crystal & symmetry & system & experiment & functional & calculated widest band gap in the vicinity of the Fermi level [eV] & calculated E_LUMO − E_HOMO [eV] & M_tot per cell [μ_B] & largest local spin magnetic moment μ_spin [μ_B] \\
\hline
Cs2SnCl2I2 & I4/mmm & neutral vacancy on the Cl sublattice (V_{Cl}), 35-atom cell & undoped Cs2SnCl2I2 (I4/mmm): band gap = 2.62 eV & DFT-HSE06 & 0.923 & 0.923 & 1 & 0.183 \\